Calculated properties

Compound	Symmetry	Method	Result
Y2Pd2O5	P42/m, No. 84	DFT (r2SCAN)	crystal density 6.96 g/cm3; energy above the convex hull of competing phases 5 meV atom⁻¹; energy of cohesion 5.80 eV atom⁻¹
LiMg6B2	P-6m2, No. 187	DFT (PBEsol)	crystal density 1.84 g/cm3; energy above the convex hull of competing phases 26 meV atom⁻¹; total DOS at the Fermi energy 0.34 per eV per atom
AgZn3	Pm-3m, No. 221	DFT (r2SCAN)	crystal density 8.54 g/cm3; energy above the convex hull of competing phases 44 meV atom⁻¹; energy of cohesion 1.82 eV atom⁻¹; total DOS at the Fermi energy 0.26 per eV per atom
Hf3Ti2SnB8	P3m1, No. 156	DFT (PBEsol)	crystal density 9.25 g/cm3; energy above the convex hull of competing phases 21 meV atom⁻¹; total DOS at the Fermi energy 0.15 per eV per atom
ilmenite ZnSnO3	-	DFT (r2SCAN)	crystal density 6.76 g/cm3; energy above the convex hull of competing phases 55 meV atom⁻¹; energy of cohesion 4.37 eV atom⁻¹
Sr2SnO4	Pbam, No. 55	DFT (r2SCAN)	crystal density 5.73 g/cm3; energy above the convex hull of competing phases 35 meV atom⁻¹; energy of cohesion 5.19 eV atom⁻¹
TiNi3H	Pm-3m, No. 221	DFT (r2SCAN)	crystal density 7.72 g/cm3; energy above the convex hull of competing phases 156 meV atom⁻¹; energy of cohesion 4.41 eV atom⁻¹; total DOS at the Fermi energy 1.20 per eV per atom
MgZrH4	R3m, No. 160	DFT (r2SCAN)	crystal density 3.72 g/cm3; energy above the convex hull of competing phases 22 meV atom⁻¹; energy of cohesion 3.23 eV atom⁻¹; total DOS at the Fermi energy 0.10 per eV per atom
Ho6ReO12	P21/c, No. 14	DFT (r2SCAN)	crystal density 8.96 g/cm3; energy above the convex hull of competing phases 32 meV atom⁻¹
NaAsN2	I-42d, No. 122	r2SCAN+rVV10	crystal density 4.23 g/cm3; energy above the convex hull of competing phases 121 meV atom⁻¹; energy of cohesion 3.60 eV atom⁻¹
Ba2InUS6	P21/c	DFT (r2SCAN)	crystal density 5.14 g/cm3; energy above the convex hull of competing phases -12 meV atom⁻¹; energy of cohesion 4.77 eV atom⁻¹
SrSbO3	P21/c	DFT (r2SCAN)	crystal density 5.97 g/cm3; energy above the convex hull of competing phases 128 meV atom⁻¹; energy of cohesion 4.77 eV atom⁻¹
TlBaAg2Cu2Se4	Cmm2, No. 35	DFT (r2SCAN)	crystal density 7.18 g/cm3; energy above the convex hull of competing phases 36 meV atom⁻¹; energy of cohesion 3.42 eV atom⁻¹; total DOS at the Fermi energy 0.56 per eV per atom
Zr4O7(O2)	P1, No. 1	DFT (r2SCAN)	crystal density 5.81 g/cm3; energy above the convex hull of competing phases 120 meV atom⁻¹; energy of cohesion 7.05 eV atom⁻¹
DyInI3Br	P-1, No. 2	r2SCAN+rVV10	crystal density 5.12 g/cm3; energy above the convex hull of competing phases 56 meV atom⁻¹
ordered GaTiTa0.5Nb0.5O6	Cmm2, No. 35	r2SCAN+rVV10	crystal density 6.08 g/cm3; energy above the convex hull of competing phases 28 meV atom⁻¹; energy of cohesion 6.48 eV atom⁻¹